Computed values

1. cubic Cu in Fm3̄m, cubic, pair of substitutional Al and Co atoms on the Cu sublattice, 108-site supercell, pair separation 2.55 Å, lattice-site separation 2.53 Å, 4 common host neighbors: r2SCAN excess relaxation volume of the pair over the two separated defects combined -0.1 Å³, maximum host-atom displacement 0.02 Å, partial charge on aluminum from Bader analysis 1.76 e, minimum Al-Cu distance 2.54 Å, off-center displacement of Al 0.01 Å, partial charge on cobalt from Bader analysis 0.01 e
2. interstitial nitrogen just below the molybdenum (111) surface, weakest-bound of 3 N_ads per cell (5.8 nm⁻²) taken to its lowest-energy N_sub site ≤ 2.15 Å deep, the rest remaining N_ads: rev-vdW-DF2 (remark: this method missed its lab check on pure metals) E_rel with respect to N_ads 1.16 eV
3. splitting of surface-bound Si₃H₈ into surface-bound SiH₃SiHSiH₃ and H on the Ni/Si-terminated (111) face of NiSi already carrying 6.9 adsorbed chlorine atoms per square nanometer, 1.16 nm² surface supercell: RPBE//rev-vdW-DF2 (remark: the layer rearranges into a higher form than its reference, and a lower one may exist; no saddle was found on the path) energy of the highest point on the proposed reaction path with respect to the isolated adsorbed products 0.87 eV
4. WS₂, W primary knock-on atom (PKA), 2H polytype, coordination 6 to S, 150-atom box at 0 K, r2SCAN+rVV10-relaxed lattice, recoil direction about 3° from [101̄0], 65° away from a neighbour bond, impact parameter 1.4 Å relative to the W atom 2.8 Å ahead, single 35.7 eV recoil trajectory: r2SCAN molecular dynamics potential energy relative to the perfect crystal at 96.46 fs 27.68 eV, potential energy relative to the perfect crystal at 144.02 fs 27.98 eV, potential energy relative to the perfect crystal at 213.03 fs 22.24 eV, potential energy relative to the perfect crystal at 317.05 fs 21.79 eV, potential energy relative to the perfect crystal at 470.63 fs 20.57 eV, potential energy relative to the perfect crystal at 707.81 fs 21.68 eV
5. reactant complex of the gas-phase ligand exchange SiH2Cl2 + Si(CH3)3(N(CH3)2) → SiHCl2N(CH3)2 + SiH(CH3)3, spin-zero state: r2SCAN-D4//ωB97X-D3(BJ) (remark: not checked against measurements) H − H(separated reactants) at 298 K -17.5 kJ mol⁻¹
6. Si/Ti-terminated C54-TiSi₂(131) surface with one top-plane Si atom replaced by Mg, Mg relaxes to an off-site position, axes chosen so that a < b < c: RPBE on rescaled rev-vdW-DF2 geometries (remark: the same calculation in rev-vdW-DF2 missed its lab check on pure metals) energy to replace one silicon atom with magnesium using the elemental solids as reservoirs 0.72 eV, energy of the impurity at this site relative to the same kind of site 4.6 Å deep (negative means more stable here) -0.82 eV
7. amorphous indium gallium zinc oxide with an atomic ratio of In:Ga:Zn = 1:1:2, Ga atom (neighbours O at 1.85, 1.85 and 1.85 Å; H at 1.62 Å; nearest metal In at 2.98 Å; 1.62 Å from the defect) at an O vacancy holding one H (charge +1; as H on metal; the missing O was bonded to 2 Ga and 1 Zn; nearest metals Ga at 1.7 Å, Zn at 2.1 Å, Ga at 2.4 Å, Zn at 3.5 Å and Zn at 3.6 Å): r2SCAN ΔSCF (remark: not checked against measurements; a learned potential made the glass; without the cell's charged background, about 0.2 eV higher per unit of positive charge) Ga 2p core-level binding energy shift relative to the Ga average in the defect-free film 0.48 eV
8. the gas-phase dissociative electron attachment e⁻ + Co(CO)2(NO)(NMe3) → Co(CO)2(NMe3) + NO⁻: r2SCAN-D4//ωB97X-D3(BJ) (remark: not checked against measurements) thermodynamic threshold energy at 0 K 2.30 eV